substitutional N at the O site in a-InGaZnO with In:Ga:Zn = 1:2:1, at the oxygen site bound to zinc at 1.87 and 1.91 Å and to indium at 1.99 Å before defect formation by HISS (remark: a learned potential made the glass; not checked against measurements, and a related check on crystals missed; a single hole may be bound too weakly; one site in one model; includes a lasting rearrangement of the glass) → effective correlation energy U_eff 0.81 eV
Si(NH₂)₃-N(CH₃)₂ (solvent: water), prior to attack on the bond marked by the dash by ωB97M-V/SMD//B3LYP-D4 → WBI of the Si–N bond to the leaving group 0.76, IAO charge on the central Si atom 1.71 e, IAO partial charge of the leaving nitrogen atom -0.70 e, HOMO level -8.281 eV, ε_LUMO (orbital may be diffuse) 0.915 eV
wurtzite GaN containing 33.3 at.% indium relative to total cations, (0001) film, +1% epitaxial strain, one Ga₃₂In₁₆N₄₈ SQS supercell by r²SCAN+rVV10 → ECN of Ga 4.0, average first-shell bond length of Ga 1.970 Å, ECN of In 4.0, average first-shell bond length of In 2.140 Å, ECN of N 3.8, average first-shell bond length of N 2.009 Å
gas-phase reaction Rh(EtCp)(C2H4)2 → Rh(C2H4)2 + EtCp by ωB97M(2)//PBE0-D3(BJ) (remark: not checked against measurements; far from the other functionals) → BDE at 298 K 385.4 kJ mol⁻¹